Crystal	Space group	Functional	n-type DOS effective mass [m0]	Effective conduction band density of states (300 K) [per cm³]	CB1–CB2 separation [eV]	Hole effective mass [m0]	Hole density-of-states effective mass [m0]	Effective DOS Nv (T = 300 K) [per cm³]
Sr3OS2	C2/c	r2SCAN	1.0	2.6e+19	0.00	0.81	1.0	2.6e+19